DFT results

CrSBr (Pmmn) by r2SCAN+rVV10 → m*_DOS,e 3.46 m₀, electron effective mass in the lightest direction 0.23 m₀, electron effective mass in the heaviest direction 33.42 m₀, vertical energy gap from the conduction band edge to the next band up 0.00 eV, hole density-of-states effective mass 0.87 m₀, effective hole mass mh* along the direction of smallest mass 0.50 m₀
ZrNI (R-3m) by r2SCAN+rVV10 → m*_DOS,e 2.77 m₀, electron effective mass in the lightest direction 0.57 m₀, vertical energy gap from the conduction band edge to the next band up 1.28 eV, hole density-of-states effective mass 1.57 m₀, effective hole mass mh* along the direction of smallest mass 0.52 m₀, largest principal effective mass of holes 3.11 m₀
Sc2YSe3Cl3 (No. 59) by r2SCAN+rVV10 → m*_DOS,e 4.52 m₀, electron effective mass in the lightest direction 1.50 m₀, electron effective mass in the heaviest direction 3.33 m₀, vertical energy gap from the conduction band edge to the next band up 0.02 eV, hole density-of-states effective mass 1.56 m₀, effective hole mass mh* along the direction of smallest mass 0.32 m₀
La2Pb2O7 (No. 227) by r2SCAN → m*_DOS,e 0.35 m₀, electron effective mass in the lightest direction 0.36 m₀, electron effective mass in the heaviest direction 0.36 m₀, vertical energy gap from the conduction band edge to the next band up 2.46 eV, hole density-of-states effective mass 4.74 m₀, effective hole mass mh* along the direction of smallest mass 2.12 m₀
AlInTeO6 (No. 149) by r2SCAN → m*_DOS,e 0.292 m₀, electron effective mass in the lightest direction 0.291 m₀, electron effective mass in the heaviest direction 0.312 m₀, vertical energy gap from the conduction band edge to the next band up 4.50 eV, hole density-of-states effective mass 21.739 m₀, effective hole mass mh* along the direction of smallest mass 2.105 m₀
Ga4GeSiS4 (R3m) by r2SCAN+rVV10 → m*_DOS,e 0.50 m₀, electron effective mass in the lightest direction 0.35 m₀, electron effective mass in the heaviest direction 0.57 m₀, vertical energy gap from the conduction band edge to the next band up 0.49 eV, hole density-of-states effective mass 1.15 m₀, effective hole mass mh* along the direction of smallest mass 0.27 m₀
As2Kr (No. 194) by r2SCAN+D4 → m*_DOS,e 1.91 m₀, smallest splitting between the lowest and next conduction bands near the conduction band minimum 0.00 eV, electron effective mass in the lightest direction 0.24 m₀, electron effective mass in the heaviest direction 2.88 m₀, vertical energy gap from the conduction band edge to the next band up 0.11 eV, hole density-of-states effective mass 5.77 m₀
Mg2AsI (R-3m) by r2SCAN+rVV10 → m*_DOS,e 1.936 m₀, electron effective mass in the lightest direction 0.36 m₀, electron effective mass in the heaviest direction 1.27 m₀, vertical energy gap from the conduction band edge to the next band up 0.15 eV, hole density-of-states effective mass 3.615 m₀, effective hole mass mh* along the direction of smallest mass 1.111 m₀
GeSb2Te4 (No. 160) by r2SCAN+D4 → m*_DOS,e 2.03 m₀, smallest splitting between the lowest and next conduction bands near the conduction band minimum 0.00 eV, electron effective mass in the lightest direction 0.19 m₀, electron effective mass in the heaviest direction 1.14 m₀, vertical energy gap from the conduction band edge to the next band up 0.13 eV, hole density-of-states effective mass 0.67 m₀
AlGeTe (No. 166) by r2SCAN+D4 → m*_DOS,e 0.13 m₀, smallest splitting between the lowest and next conduction bands near the conduction band minimum 1.16 eV, electron effective mass in the lightest direction 0.07 m₀, electron effective mass in the heaviest direction 0.63 m₀, vertical energy gap from the conduction band edge to the next band up 1.21 eV, hole density-of-states effective mass 0.57 m₀
Sr3PbO4 (R3m) by r2SCAN → m*_DOS,e 2.215 m₀, electron effective mass in the lightest direction 0.816 m₀, electron effective mass in the heaviest direction 1.251 m₀, vertical energy gap from the conduction band edge to the next band up 0.04 eV, hole density-of-states effective mass 0.358 m₀, effective hole mass mh* along the direction of smallest mass 0.342 m₀
P-WCu2S4 by r2SCAN+D4 → m*_DOS,e 1.78 m₀, smallest splitting between the lowest and next conduction bands near the conduction band minimum 0.47 eV, electron effective mass in the lightest direction 0.81 m₀, electron effective mass in the heaviest direction 1.36 m₀, vertical energy gap from the conduction band edge to the next band up 0.69 eV, hole density-of-states effective mass 2.39 m₀